DFT results

W2Nb2S5Se3 (P3m1), Br dopant on a Se site (Br_Se) (site 2 of 3), substitution level 1/9 / PET-OMAD-S (machine-learned potential) (remark: doubtful: it includes the strain energy of another functional's geometry) / substitution energy E_sub: -0.52 eV
Hf2BaCaO6 (Amm2) / PBE0@PBE / calculated band gap Eg: 6.27 eV